Within DFT (r2SCAN), ZrO2 in the polar orthorhombic Pca2_1 structure with La replacing 6.25% and Si replacing 3.12% of the cations, charge-balanced by vacancies on 1.56% of the O sites (zero stress, single Zr29La2SiO63 SQS, homogeneous polarization switching via Pbcm, O ions crossing the cation planes) (remark: not checked against measurements) is found to have a switching barrier of 131.4 meV per formula unit, an energy of the reversed state relative to the start, with the dopants left in place of 22.5 meV per formula unit and a spontaneous polarization (half the charge switched along c) of 75.1 μC/cm². Within DFT (PBEsol), La-doped wurtzite Al0.75Sc0.25N with La on 16.7% of cation sites ((0001) film, +2% biaxial strain, one Al28Sc12La8N48 SQS, lowest-barrier unconstrained switching path found, 48 f.u.) (remark: not checked against measurements) is found to have a switching barrier of 23.0 meV per formula unit. polar orthorhombic (Pca21) ZrO2 with Sr on 3.12% of the cation sites and compensating vacancies on 1.56% of the O sites ((001) film at -3% biaxial strain, one quasi-random Zr31SrO63 cell, uniform polarization reversal with the polar and spacer layers swapping roles) was studied in DFT (r2SCAN) (remark: not checked against measurements), where its switching barrier equals 54.8 meV per formula unit, its energy of the reversed state relative to the start, with the dopants left in place equals 29.9 meV per formula unit and its spontaneous polarization (half the charge switched along c) equals 57.0 μC/cm². polar orthorhombic Hf0.5Zr0.5O2 (space group 29) with cation-site Ni at 6.25% and compensating O vacancies on 3.12% of the O sublattice (zero stress, single Hf15Zr15Ni2O62 SQS, homogeneous polarization switching via Pbcm, O ions crossing the cation planes) was studied in HSE06 on r2SCAN+rVV10 geometries (remark: not checked against measurements), where its switching barrier equals 186.9 meV per formula unit.